Formula & System & Method & Remark & Result \\
\hline
(0001) surface of wurtzite CoO bearing 5.7 bridging OH groups per square nanometre, representing cobalt native oxide & H2O adsorbed on a full inhibitor layer of butylphosphonic acid (bound by BuPO3H2 → PC4H10O3* + H*; 2.8 per nm²), 1.40 nm² slab cell, gas phase at 10 Pa & transition-state theory on HSE06-D3(BJ)//r2SCAN+rVV10 & r2SCAN+rVV10 missed its lab check on layers' densities and losses; includes a rearrangement of the surface & log10 of the fractional coverage of physisorbed or chemisorbed intact molecules in equilibrium with the gas at 250 °C, not counting reactions -9.5 \\
H/O/TiN(111) with a full O layer on the next-layer N sites and an H:O ratio of 1:3, H sitting on O & reaction Ru(PhEt)(Et-chd) → Ru(PhEt)* + Et-chd (with further changes of bonds; Ru(PhEt)(Et-chd) = (1-ethyl-1,4-cyclohexadiene)(ethylbenzene)ruthenium), 0.93 nm² slab cell, gas phase at 10 Pa & transition-state theory on r2SCAN+rVV10 & this method missed its lab check on sticking probabilities; crowded by its periodic images; from a constrained structure, not a true saddle; with estimated vibrations & Arrhenius activation energy E$_a$ with the adsorbed state as initial state, T = 250 °C 1.35 eV; log₁₀ of the Arrhenius prefactor for the surface reaction starting from the adsorbed state, in s⁻¹, at 250 °C 10.5; base-10 logarithm of the unimolecular rate constant from the adsorbed state in s⁻¹ at 250 °C -2.5 \\
dried a-SiO$_2$ with strained, exposed Si sites and 1.4 free OH/nm² & reaction HfCl4 → HfCl3* + Cl* at a full inhibitor layer of (dimethylamino)trimethylsilane (bound by SiMe3(NMe2) → SiC3H9* + C2H6N*; 0.7 per nm²), 1.45 nm² supercell & HSE06-D3(BJ)//r2SCAN+rVV10 & not checked against measurements; one patch of a glass that a learned potential made; the slab has a lower form & transition-state level, with the zero of energy at the separated reactants -0.27 eV; activation barrier from the adsorbed state 0.80 eV; TS energy on the inhibited surface relative to that on the uninhibited surface, each at its best site 0.83 eV; reaction energy with the products still adsorbed, referenced to the separated reactants -1.53 eV \\
bare W(110) & HfCl4 adsorbed on a full inhibitor layer of diethyl sulfide (bound by Et2S → C2H5S* + C2H5*; 2.7 per nm²), less one molecule per cell,, 1.48 nm² cell & r2SCAN+rVV10 & - & d$_{min}$(Hf_molecule–W_surface) 2.87 Å \\
amorphous HfO$_2$ with 6.7 OH per 100 Å² of surface & reaction CoCp(CO)2 → Co(C5H5)(CO)* + CO (CoCp(CO)2 = dicarbonyl(cyclopentadienyl)cobalt), 1.19 nm² slab cell, gas phase at 10 Pa & transition-state theory on r2SCAN+rVV10 & this method missed its lab check on sticking probabilities; a higher saddle may lie on the way; one patch of a glass that a learned potential made; other bonds change too; the saddle may be that of another motion & Arrhenius activation energy E$_a$ with the adsorbed state as initial state, T = 250 °C 1.55 eV; log₁₀ of the Arrhenius prefactor for the surface reaction starting from the adsorbed state, in s⁻¹, at 250 °C 13.1; base-10 logarithm of the unimolecular rate constant from the adsorbed state in s⁻¹ at 250 °C -1.8; log10(k_−1/s⁻¹) for the reverse step at 250 °C 8.3; log10 of the probability of reaction per gas-surface collision at 250 °C -10.9 \\
bare Mo(110) & reaction Mo(CO)6 → Mo(CO)6* (between the inhibitors) at a full inhibitor layer of iodoethane (bound by EtI → C2H5* + I*; 2.6 per nm²), 1.54 nm² cell & optB88-vdW//r2SCAN+rVV10 & not checked against measurements; the inhibitors move aside, over an unknown barrier & reaction energy with the products still adsorbed, referenced to the separated reactants -2.16 eV \\
Ru (0001), bare & reaction TiI4 → TiI3* + I* at a full inhibitor layer of aniline (bound by aniline → C6H6N* + ½ H2; 1.9 per nm²), 1.57 nm² slab cell, gas phase at 10 Pa & transition-state theory on r2SCAN+rVV10 & not checked against measurements; from a constrained structure, not a true saddle; other bonds change too; the inhibitors move aside, over an unknown barrier; with estimated vibrations & log10(r$_{net}$ / s⁻¹) per site at 250 °C, competing reactions neglected 4.0; log10(r$_{net}$ / s⁻¹) per site at 400 °C, competing reactions neglected 3.9; log10(r$_{net}$ / s⁻¹) per site at 550 °C, competing reactions neglected 3.9 \\
Cu (111), bare & reaction Si(OH)(OtBu)3 → C12H27O4Si* + H* (by C-H scission; Si(OH)(OtBu)3 = tris(tert-butoxy)(hydroxy)silane), 1.48 nm² slab cell, gas phase at 10 Pa & transition-state theory on optB88-vdW//r2SCAN+rVV10 & r2SCAN+rVV10 missed its lab check on sticking probabilities; with estimated vibrations & base-10 logarithm of the unimolecular rate constant from the adsorbed state in s⁻¹ at 250 °C -1.5 \\
Rh (111), bare & reaction SiMe3(NMe2) → SiMe3* + NMe2* (SiMe3(NMe2) = (dimethylamino)trimethylsilane), 0.99 nm² supercell & rev-vdW-DF2//r2SCAN+rVV10 & r2SCAN+rVV10 missed its lab check on barriers; from a constrained structure, not a true saddle; its electronic state is in doubt; r2SCAN+rVV10's magnetism here may be an artefact & activation barrier from the adsorbed state 0.27 eV; transition-state level, with the zero of energy at the separated reactants -0.90 eV \\
amorphous Al$_2$O$_3$ with 7.2 OH per 100 Å² of surface & WCl5 adsorbed on a full inhibitor layer of bis(dimethylamino)dimethylsilane (bound by SiMe2(NMe2)2 + H* → SiC4H12N* + C2H7N; 1.8 per nm²), 1.11 nm² slab cell, gas phase at 10 Pa & transition-state theory on HSE06-D3(BJ)//r2SCAN+rVV10 & not checked against measurements; it binds more strongly between the inhibitors; one patch of a glass that a learned potential made; rates may be too high at low temperature; the slab has a lower form; with estimated vibrations & log10 of the fractional coverage of physisorbed or chemisorbed intact molecules in equilibrium with the gas at 400 °C, not counting reactions -6.8 \\
amorphous Si$_3$N$_4$, surface groups: 4.3 NH$_2$/nm² + 4.3 NH/nm² & reaction N-H* + Ir(acac)3 → N-Ir(acac)2* + Hacac (Ir(acac)3 = tris(acetylacetonato)iridium), 2.33 nm² slab cell, gas phase at 10 Pa & transition-state theory on r2SCAN+rVV10 & this method missed its lab check on sticking probabilities; its edge-sharing tetrahedra may be unusually reactive; one patch of a glass that a learned potential made; the slab has a lower form & log10(r$_{net}$ / s⁻¹) per site at 150 °C, competing reactions neglected -12.4; log10(r$_{net}$ / s⁻¹) per site at 250 °C, competing reactions neglected -10.7; log10(r$_{net}$ / s⁻¹) per site at 350 °C, competing reactions neglected -9.5; log10(r$_{net}$ / s⁻¹) per site at 450 °C, competing reactions neglected -8.6 \\
Ge(100)-(2×1), with one H on each dimer atom & Mo(CO)6 adsorbed, 1.28 nm² cell & r2SCAN+rVV10 & - & difference in cell dipole moment, after minus before adsorption (positive if its positive end points outward) 0.00 e Å; zero-point vibrational energy correction to E$_{ads}$ 0.01 eV; harmonic adsorption entropy at 250 °C and 1 bar -166 J/(mol K) \\